{"compound": "As2 In4 N1 P1", "space_group": "Pm", "system": "Pm atomic arrangement with 46% mixed pairs", "method": "SCAN", "remark": "doubtful: it includes the strain energy of another functional's geometry", "configurational energy relative to the ordered Pm structure containing 62% unlike pairs [meV per atom]": 20.90}
{"compound": "As1 Ga2 In2 P2 Sb1", "space_group": "P1", "method": "DFT (PBEsol)", "configurational energy relative to the ordered Pm structure containing 62% unlike pairs [meV per atom]": 10.66}